Computed values

- N_O in amorphous In-Ga-Zn-O (In:Ga:Zn = 5:1:3), at an O site originally bonded to In at 2.07 Å, Zn at 2.15 Å, In at 2.23 Å, In at 2.34 Å, Fermi level at the conduction band minimum, against ½N2 and ½O2: HISS (remark: a learned potential made the glass; not checked against measurements, and a related check on crystals missed; a single hole may be bound too weakly; one site in one model; may include the glass's own relaxation) energy of formation for charge state 0 4.51 eV
- gaseous SnCl3(NMe2)⁻, doublet, anion of: trichloro(dimethylamido)tin: ωB97X-D3(BJ) Hirshfeld charge on Sn 0.40 e, Hirshfeld charge q(Cl) per atom -0.35 e, q$_{Hirshfeld}$(NMe2) -0.33 e, Hirshfeld spin density on Sn 0.44, minimum Hirshfeld atomic spin population ρ$_s$(Cl) 0.13, highest chlorine atomic spin population (Hirshfeld) 0.19
- single gas-phase pair of neutral Co and I atoms, lowest electronic state found, head-on collision, vs. center-of-mass energy: scalar-relativistic Hartree-Fock (remark: not checked against measurements) turning-point distance for a collision energy of 1 eV 2.014 Å, turning-point distance for a collision energy of 3 eV 1.900 Å, turning-point distance for a collision energy of 10 eV 1.672 Å, turning-point distance for a collision energy of 30 eV 1.407 Å, turning-point distance for a collision energy of 100 eV 1.114 Å, turning-point distance for a collision energy of 300 eV 0.873 Å
- [FeCl(H$_2$O)$_5$]⁺ dissolved in water, octahedral, S = 2: ωB97M-V/SMD//B3LYP-D4 with no outer waters HOMO energy -8.713 eV, orbital energy of the possibly diffuse LUMO 0.403 eV, continuum solvation energy -368.6 kJ/mol, dipole moment in the center-of-mass frame 12.77 D
- amorphous InGaZnO_x (In/Ga/Zn molar ratio 1/1/2), Zn atom (bonded to 4 O; 3.02 Å from the defect) at an O vacancy holding one H (charge +1; as H on metal; the missing O was bonded to 2 In and 2 Zn; nearest metals Zn at 1.9 Å, In at 2.1 Å, In at 2.5 Å, Zn at 3.0 Å and Ga at 3.4 Å): r2SCAN meta-GGA (remark: such values missed their lab check; a learned potential made the glass) QCC C_Q for Zn-67 32.3 MHz, electric-field-gradient (EFG) asymmetry η 0.28
- 3C-SiC [F$\bar{4}$3m], O–vacancy defect pair (OC–VSi), 3C polytype, charge -1, spin 1/2, about Cs symmetry, nucleus: C with 4 Si at 1.88 to 1.91 Å, 2.93 Å from the atom with the most spin: r2SCAN on HSE06 geometries Voronoi spin population of the atom 0.032 electrons
- D03 Ni$_3$Sb, r2SCAN-optimized geometry: r2SCAN meta-GGA (remark: the lattice has imaginary phonons at 295 K in one or more functionals) ballistic conductance per unit area across the (001) plane 1.14 ×10¹⁵ S/m², ballistic conductance per unit area across the (110) plane 1.08 ×10¹⁵ S/m², ballistic conductance per unit area across the (111) plane 1.11 ×10¹⁵ S/m²
- HfO$_2$ with the monoclinic P21/c structure, Al acceptors on 6.25% of the cation sublattice, O-site vacancies (1.56%) providing charge compensation, -3% biaxial strain relative to the polar phase's (001) plane, lowest-energy orientation for this phase, one Hf$_{30}$Al$_2$O$_{63}$ SQS cell: DFT (PBEsol) (remark: not checked against measurements) smallest pseudocubic lattice constant 4.848 Å, middle pseudocubic lattice parameter 5.062 Å, largest of the three pseudocubic cell lengths 5.375 Å
- the reaction cyclo[C(CH)CHCHCHCH]* + O* → cyclo[C(C)CHCHCHCH]* + OH* on Ru(0001): r2SCAN+rVV10//rev-vdW-DF2 (remark: not checked against measurements) energy change of the surface reaction, each species adsorbed on its own 0.49 eV
- clean Cu(111) surface, reaction Hf(NMe2)4 → Hf(NMe2)3* + NMe2* (Hf(NMe2)4 = tetrakis(dimethylamido)hafnium) at a full inhibitor layer of butyl(dimethylamino)dimethylsilane (bound by SiMe2(nBu)(NMe2) → SiC8H20N* + ½ H2; 1.3 per nm²), 1.48 nm² surface unit cell: r2SCAN+rVV10 (remark: an unconfirmed saddle; the inhibitors move aside, over an unknown barrier) partial charge of the reacting Hf atom at the transition state from Bader analysis 2.27 e, partial charge of the reacting N atom at the transition state from Bader analysis -1.15 e
- hydroxylated m-ZrO$_2$($\bar{1}$11) slab carrying 4.5 bridging OH per nm², reaction MoCl5 → MoCl4* + Cl* at a full inhibitor layer of aniline (bound by aniline + OH* → C6H6N* + H2O; 2.3 per nm²), 1.33 nm² surface unit cell: r2SCAN+rVV10 (remark: an unconfirmed saddle; other bonds change too) reacting Mo-O distance at the transition state 1.68 Å, reacting Cl-Zr distance at the transition state 2.59 Å, reacting Mo-Cl distance at the transition state 3.54 Å
- gas-phase reaction GaH3(AsH3) → GaH3 + AsH3: ωB97M-V//PBE0-D3(BJ) (remark: this method missed its lab check) bond dissociation enthalpy (BDE) at 298 K 34.3 kJ/mol, Δ$_r$G (298 K, 1 bar) -1 kJ/mol, Δ$_r$G (500 K, 1 bar) -25 kJ/mol, Δ$_r$G (700 K, 1 bar) -48 kJ/mol
- HfZrO$_4$ [Pc], substitutional Mg impurity at the Hf site (MgHf), atomically ordered alloy, global-minimum geometry for each charge state q: HSE06 hybrid DFT (remark: the supercell may bias an open shell's anisotropy; not checked against measurements) min eig(P$_{ij}$), elastic dipole tensor, q = -1, E$_F$ − E$_{VBM}$ = 0 (positive for expansion) -1.9 eV, intermediate principal double-force moment of the defect (elastic dipole, positive = expansive), charge -1, Fermi level at the top of the valence band 2.7 eV, highest principal component of the elastic dipole tensor, P$_{max}$ (charge state -1, Fermi level at the valence band maximum, positive for expansion of the host) 5.1 eV
- an isolated pair of neutral Li and Ru atoms, lowest electronic state found, relative to the separate atoms: scalar-relativistic r2SCAN (remark: not checked against measurements) pair potential V(r) at r = 0.35 Å 803.2 eV, pair potential V(r) at r = 0.4 Å 565.9 eV, pair potential V(r) at r = 0.45 Å 406.1 eV, pair potential V(r) at r = 0.5 Å 297.2 eV, pair potential V(r) at r = 0.6 Å 168.2 eV, pair potential V(r) at r = 0.7 Å 100.4 eV
- alpha-Al$_2$O$_3$ [R$\bar{3}$c], substitutional Br impurity at the O site (BrO), net spin moment: 1 μB for charge +4, 2 μB for charge +3, metastable defect configuration for charge +3: r2SCAN meta-GGA (remark: it has rearranged away from the named sites; one charge is never the lowest (negative U); the spin is unsure; an unsure charge correction) mass-weighted displacement ΔQ between charge states +4 and +3 3.49 amu^½ Å, largest single-atom relaxation between charge states +4 and +3 0.36 Å
- gaseous MoCp(CO)2, name: dicarbonyl(cyclopentadienyl)molybdenum: ωB97M-V//ωB97X-D3(BJ) spin multiplicity of the ground state 2